DFT results

Al5BN3As3 in No. 156, neutral N vacancy (V_{N}) (site 1 of 3), 48-atom supercell by DFT-PBEsol → DOS within ~0.4 eV of EF 0.159 states/eV per atom
Cr3Si-type Mo3Sn by DFT-HSE06 → DOS within ~0.4 eV of EF 0.462 states/eV per atom
Y3AgPd2Si2Ge in No. 38 by DFT-PBEsol → DOS within ~0.4 eV of EF 0.515 states/eV per atom, formation energy referenced to the P-62m phases of Y3Ag3Si2Ge and Y3Pd3Si2Ge 6.587 meV atom⁻¹
Sc6Te2Se in C2/m by DFT-r2SCAN → DOS within ~0.4 eV of EF 0.788 states/eV per atom